Simulation summary

Task: estimate the CCSD(T)//ωB97X-D3(BJ) result for the abstraction TiI4(g) + SiCl3(g) → TiI3(g) + SiCl3I(g) (remark: the same calculation in ωB97M-V missed its lab check on transition metals' reaction enthalpies).
Answer: ΔrH(298 K) -57.9 kJ/mol

Task: estimate the ωB97M(2)//PBE0-D3(BJ) result for the gas-phase reaction Ca(NMe2)2 → CaH(NMe2) + MeN=CH2 (remark: not checked against measurements).
Answer: ΔH_rxn at 298 K 157.8 kJ/mol

Q: What does CCSD(T)//PBE0-D3(BJ) give for the gas-phase reaction SeH(NHMe) → Se + MeNH2 (remark: not checked against measurements)?
A: The ΔH_rxn at 298 K is 114.8 kJ/mol.

Q: What does PBE0-D3(BJ) give for the gas-phase reaction Si(NEtMe)4 → SiH(NEtMe)3 + MeN=CHMe (remark: not checked against measurements)?
A: The ΔH_rxn at 298 K is 153.4 kJ/mol and the ΔrS(298 K, 1 bar) is 207 J/(mol K).

Task: estimate the r2SCAN-D4//ωB97X-D3(BJ) result for the gas-phase silylation MoCl4 + SiH2Cl2 → Mo(SiHCl2)Cl3 + HCl (remark: not checked against measurements).
Answer: ΔrH(298 K) 80.6 kJ/mol

Q: What does CCSD(T)//PBE0-D3(BJ) give for the gas-phase reaction TaF4(NEtMe) → TaHF4 + MeN=CHMe (remark: not checked against measurements)?
A: The ΔH_rxn at 298 K is 201.7 kJ/mol.

Task: estimate the ωB97M-V//PBE0-D3(BJ) result for the gas-phase reaction ZrMe4 + H2S → ZrMe3(SH) + CH4 (remark: not checked against measurements).
Answer: ΔH_rxn at 298 K -140.8 kJ/mol, Gibbs free energy of reaction at 298 K and 1 bar -144 kJ/mol, Gibbs free energy of reaction at 500 K and 1 bar -145 kJ/mol and Gibbs free energy of reaction at 700 K and 1 bar -146 kJ/mol

Q: What does optB88-vdW//PBE0-D3(BJ) give for the gas-phase reaction Rh(EtCp)(chd) → Rh(cyclo[CH2CHCHCHCHCH]) + EtCpH (EtCpH: 1-ethylcyclopentadiene, chd: 1,3-cyclohexadiene) (remark: not checked against measurements; a ground state's spin is unsure)?
A: The ΔrH(298 K) is 328.0 kJ/mol.

Q: What does rev-vdW-DF2//PBE0-D3(BJ) give for the gas-phase reaction SiH2F2 → SiHF2 + H (remark: not checked against measurements)?
A: The ΔrH(298 K) is 386.6 kJ/mol.

Q: What does r2SCAN+rVV10//PBE0-D3(BJ) give for the gas-phase reaction CHICO → CHCO + I?
A: The ΔrH(298 K) is 212.3 kJ/mol.

Task: estimate the ωB97M-V//PBE0-D3(BJ) result for the gas-phase reaction Al(OMe)3 → AlH(OMe)2 + HCHO (remark: not checked against measurements).
Answer: ΔH_rxn at 298 K 207.8 kJ/mol, Gibbs free energy of reaction at 298 K and 1 bar 160 kJ/mol, Gibbs free energy of reaction at 500 K and 1 bar 125 kJ/mol and Gibbs free energy of reaction at 700 K and 1 bar 90 kJ/mol

Task: estimate the ωB97M-V//PBE0-D3(BJ) result for the gas-phase reaction Sr(acac)2 + H2O → Sr(OH)(acac) + Hacac (acac: acetylacetonato) (remark: not checked against measurements).
Answer: ΔH_rxn at 298 K 124.3 kJ/mol, Gibbs free energy of reaction at 298 K and 1 bar 109 kJ/mol, Gibbs free energy of reaction at 500 K and 1 bar 97 kJ/mol and Gibbs free energy of reaction at 700 K and 1 bar 84 kJ/mol

Task: estimate the PBE0-D3(BJ)//ωB97X-D3(BJ) result for MoO2F2 + Al(C2H5)3 → MoO2(C2H5)F + Al(C2H5)2F (gas-phase ligand exchange) (remark: not checked against measurements).
Answer: ΔrH(298 K) -87.3 kJ/mol

Q: What does CCSD(T)//PBE0-D3(BJ) give for the gas-phase reaction MgF2 + H2O → MgF(OH) + HF (remark: not checked against measurements)?
A: The ΔH_rxn at 298 K is 55.2 kJ/mol.

Task: estimate the RPBE//PBE0-D3(BJ) result for the gas-phase reaction WOCl2 → WOCl + Cl (remark: a ground state's spin is unsure).
Answer: ΔrH(298 K) 431.7 kJ/mol

Task: estimate the ωB97M(2)//PBE0-D3(BJ) result for the gas-phase reaction SiH3(GeH3) → SiH2 + GeH4.
Answer: ΔH_rxn at 298 K 238.6 kJ/mol